With r2SCAN, we obtain for orthorhombic Zr₄In₂AlGa (Cmmm) ((001) plane strained biaxially by +2%) an atomic volume of 21.1 Å3/atom.